Compound; System; Functional; Remark; Initial-state O 1s binding-energy shift (relative to its element's mean in the defect-free film) [eV]; Initial-state O 1s binding-energy shift (relative to the same atom without the defect) [eV]
amorphous InGaZnO4 of low density (5.24 g/cm³); "O atom (bonded to 1 In, 1 Ga and 1 Zn; 3.67 Å from the defect) at interstitial H (charge +1; as a hydroxyl; nearest metals In at 2.6 Å, In at 2.6 Å, In at 2.9 Å, Ga at 3.1 Å and In at 3.1 Å)"; r2SCAN; "not checked against measurements; a learned potential made the glass; without the cell's charged background, about 0.2 eV higher per unit of positive charge; with the core hole its sign may differ"; 0.00; 0.12